Calculated properties

a C dangling bond (backed by three Si, a C adatom over a second-layer C) near the interface of nitrided SiO2 on the polar faces of 4H-SiC, 0.5 Å into the amorphous SiO2 from interface 1, the Si face, (0001), of 4H-SiC against nitrided SiO2, total charge -1, reaction: C-H + H in a bond of the channel → bare C + H2 by HSE (remark: one path at one site in one model; the bonds that change differ from those named; a lower spin state wasn't relaxed; this method missed its lab check) -> energy of the initial state relative to the neutral dangling bond alone, H2 in the gas and an electron at the conduction edge of 4H-SiC -3.83 eV, energy of the transition state relative to the neutral dangling bond alone, H2 in the gas and an electron at the conduction edge of 4H-SiC 0.59 eV, energy of the final state relative to the neutral dangling bond alone, H2 in the gas and an electron at the conduction edge of 4H-SiC -0.24 eV